Q: What does RPBE//rev-vdW-DF2 give for the reaction H2* + F* → HF* + H* on Al/Ir-terminated IrAl(110) (remark: only an estimate, as no saddle converged)?
A: The activation barrier from reactants adsorbed at infinite separation is 0.05 eV.